Simulation summary

Crystal  Space group  Method  Result
In1 Mg1 Y1  P-62m  HSE06 with spin-orbit coupling  SOC-induced band gap narrowing (HSE06) 0.00 eV
Sb1 Sc2 Sn1  Cmcm  HSE06 with spin-orbit coupling  SOC-induced band gap narrowing (HSE06) 0.00 eV; HSE06 gap w/o SOC 0.00 eV
As2 Ba1 Sb1  C2/m  HSE06 with spin-orbit coupling  SOC-induced band gap narrowing (HSE06) 0.00 eV; HSE06 gap w/o SOC 0.00 eV
Cu1 Sb3 Zr2  P-4m2  HSE06 with spin-orbit coupling  SOC-induced band gap narrowing (HSE06) 0.00 eV